Calculated properties

| crystal | system | functional | remark | result |
|---|---|---|---|---|
| bare Ru(0001) | C atom (bonded to 2 H, C and Ga, and to Ru of the surface; one of 3 alike) of intact adsorbed GaEt3, coverage 0.99 per nm² | r2SCAN+rVV10 | at best metastable, as a reacted form is lower | distance from C to its nearest bonded H neighbour 1.09 angstrom; d_max(C–H) 1.13 angstrom; C–C bond length 1.53 angstrom; bond length d(C-Ga) 2.03 angstrom; r(C_ads–Ru_surf) 2.56 angstrom; perpendicular height above the outermost heavy atom of the adsorbate-free substrate 2.6 angstrom |
| amorphous HfO2 surface at a coverage of 6.7 OH per nm² | C atom (bonded to 3 H and Al; C-Al 1.95 Å) of intact adsorbed AlMe2Cl, 0.84 nm⁻² coverage | r2SCAN+rVV10 | one small patch, and a learned potential made the glass | distance from C to its nearest bonded H neighbour 1.09 angstrom; d_max(C–H) 1.10 angstrom; perpendicular height above the outermost heavy atom of the adsorbate-free substrate 1.9 angstrom |
| Si(100)-(2×1) with one OH and one H coadsorbed on each dimer in a non-alternating arrangement along the row | C atom (in a molecule with no bond to the surface; bonded to 2 H, O and C) of intact adsorbed EtOH, 0.85 nm⁻² coverage | r2SCAN+rVV10 | - | distance from C to its nearest bonded H neighbour 1.09 angstrom; d_max(C–H) 1.10 angstrom; bond length d(C-O) 1.43 angstrom; C–C bond length 1.51 angstrom; perpendicular height above the outermost heavy atom of the adsorbate-free substrate 1.3 angstrom |
| bare (100) face of TiN | C atom (in C9H17HfN2; bonded to 3 H and N; one of 4 alike) of the adsorbed product of the step HfCp(NMe2)3 → Hf(C5H5)(NMe2)2* + NMe2*, 0.86 nm⁻² coverage | r2SCAN+rVV10 | the program warned about the relaxation's electronic state; the product may have lower forms | distance from C to its nearest bonded H neighbour 1.08 angstrom; d_max(C–H) 1.10 angstrom; bond length d(C-N) 1.46 angstrom; perpendicular height above the outermost heavy atom of the adsorbate-free substrate 2.9 angstrom |